r2SCAN + a Boltzmann size-effect model predicts that Heusler Cu2HfAl [Fm-3m] ((110) top surface, current along [1-10], single crystal with fully diffuse surfaces) (remark: not checked against measurements; its bulk resistivity comes from a calculation that missed its lab check) has a thin-film resistivity at 295 K and 5 nm thickness of 26.4 μΩ·cm, a thin-film resistivity at 295 K and 10 nm thickness of 19.7 μΩ·cm and a thin-film resistivity at 295 K and 20 nm thickness of 16.1 μΩ·cm.

r2SCAN + a Boltzmann size-effect model predicts that dihafnium silicide (Hf2Si) [I4/mcm] (J ⟂ [10-1] within the (111) surface plane, single crystal, Fuchs-Sondheimer-type diffuse surfaces with p = 0) (remark: not checked against measurements; its bulk resistivity comes from a calculation that missed its lab check) has a thin-film resistivity at 295 K and 5 nm thickness of 60.1 μΩ·cm, a thin-film resistivity at 295 K and 10 nm thickness of 45.8 μΩ·cm and a thin-film resistivity at 295 K and 20 nm thickness of 38.0 μΩ·cm.

r2SCAN + a Boltzmann size-effect model predicts that lutetium monosilicide (LuSi) [Cmcm] (orientation-averaged, single crystal, diffuse surface scattering (p = 0)) (remark: not checked against measurements; its bulk resistivity comes from a calculation that missed its lab check) has a thin-film resistivity at 295 K and 5 nm thickness of 62.2 μΩ·cm, a thin-film resistivity at 295 K and 10 nm thickness of 46.8 μΩ·cm, a thin-film resistivity at 295 K and 20 nm thickness of 38.7 μΩ·cm and a thin-film resistivity at 295 K and 50 nm thickness of 33.9 μΩ·cm.

r2SCAN + a Boltzmann size-effect model gives δ-AuSn [P63/mmc] (averaged over orientations, single crystal with fully diffuse surfaces) (remark: not checked against measurements; its bulk resistivity comes from a calculation that missed its lab check) a thin-film resistivity at 295 K and 5 nm thickness of 22.4 μΩ·cm, a thin-film resistivity at 295 K and 10 nm thickness of 17.2 μΩ·cm, a thin-film resistivity at 295 K and 20 nm thickness of 14.4 μΩ·cm and a thin-film resistivity at 295 K and 50 nm thickness of 12.8 μΩ·cm.

RPBE + a Boltzmann size-effect model gives Cu3Pt [Pm-3m] (orientation-averaged, single crystal, diffuse surface scattering (p = 0)) (remark: not checked against measurements; its bulk resistivity comes from a calculation that missed its lab check) a thin-film resistivity at 295 K and 5 nm thickness of 11.9 μΩ·cm, a thin-film resistivity at 295 K and 10 nm thickness of 8.07 μΩ·cm, a thin-film resistivity at 295 K and 20 nm thickness of 5.90 μΩ·cm and a thin-film resistivity at 295 K and 50 nm thickness of 4.47 μΩ·cm.

PBEsol + a Boltzmann size-effect model gives BiPd [P6_3/mmc] (orientation-averaged, single crystal, diffuse surface scattering (p = 0)) (remark: not checked against measurements; its bulk resistivity comes from a calculation that missed its lab check) a thin-film resistivity at 295 K and 5 nm thickness of 20.9 μΩ·cm, a thin-film resistivity at 295 K and 10 nm thickness of 16.1 μΩ·cm, a thin-film resistivity at 295 K and 20 nm thickness of 13.6 μΩ·cm and a thin-film resistivity at 295 K and 50 nm thickness of 12.1 μΩ·cm.

r2SCAN + a Boltzmann size-effect model predicts that body-centered tetragonal indium metal (J ⟂ [1-11] within the (110) surface plane, single crystal, Fuchs-Sondheimer-type diffuse surfaces with p = 0) has a thin-film resistivity at 295 K and 5 nm thickness of 18.4 μΩ·cm, a thin-film resistivity at 295 K and 10 nm thickness of 14.1 μΩ·cm and a thin-film resistivity at 295 K and 20 nm thickness of 11.9 μΩ·cm.

PBEsol + a Boltzmann size-effect model predicts that AlAu [P2_1/m] (orientation-averaged, single crystal, diffuse surface scattering (p = 0)) (remark: not checked against measurements; its bulk resistivity comes from a calculation that missed its lab check) has a thin-film resistivity at 295 K and 5 nm thickness of 26.8 μΩ·cm, a thin-film resistivity at 295 K and 10 nm thickness of 19.6 μΩ·cm, a thin-film resistivity at 295 K and 20 nm thickness of 15.6 μΩ·cm and a thin-film resistivity at 295 K and 50 nm thickness of 13.3 μΩ·cm.

r2SCAN + a Boltzmann size-effect model predicts that ε-dititanium nitride (J ⟂ [010] within the (101) surface plane, single crystal, Fuchs-Sondheimer-type diffuse surfaces with p = 0) (remark: not checked against measurements; its bulk resistivity comes from a calculation that missed its lab check) has a thin-film resistivity at 295 K and 5 nm thickness of 51.9 μΩ·cm, a thin-film resistivity at 295 K and 10 nm thickness of 41.1 μΩ·cm and a thin-film resistivity at 295 K and 20 nm thickness of 35.6 μΩ·cm.

r2SCAN + a Boltzmann size-effect model predicts that Ag2SrSi2 [I4/mmm] ((101) surface orientation, [010] transport direction, no grain boundaries, purely diffuse surface scattering) (remark: not checked against measurements; its bulk resistivity comes from a calculation that missed its lab check) has a thin-film resistivity at 295 K and 5 nm thickness of 29.2 μΩ·cm, a thin-film resistivity at 295 K and 10 nm thickness of 20.6 μΩ·cm and a thin-film resistivity at 295 K and 20 nm thickness of 16.0 μΩ·cm.

r2SCAN + a Boltzmann size-effect model predicts that ZrGa2-type TiAl2 (orientation-averaged, single crystal, fully diffuse surfaces, a < b) (remark: not checked against measurements; its bulk resistivity comes from a calculation that missed its lab check) has a thin-film resistivity at 295 K and 5 nm thickness of 35.4 μΩ·cm, a thin-film resistivity at 295 K and 10 nm thickness of 26.4 μΩ·cm, a thin-film resistivity at 295 K and 20 nm thickness of 21.5 μΩ·cm and a thin-film resistivity at 295 K and 50 nm thickness of 18.6 μΩ·cm.

r2SCAN + a Boltzmann size-effect model gives Co2CaSi2 [I4/mmm] ((111) surface orientation, [1-10] transport direction, no grain boundaries, purely diffuse surface scattering) (remark: not checked against measurements; its bulk resistivity comes from a calculation that missed its lab check) a thin-film resistivity at 295 K and 5 nm thickness of 28.4 μΩ·cm, a thin-film resistivity at 295 K and 10 nm thickness of 21.5 μΩ·cm and a thin-film resistivity at 295 K and 20 nm thickness of 17.7 μΩ·cm.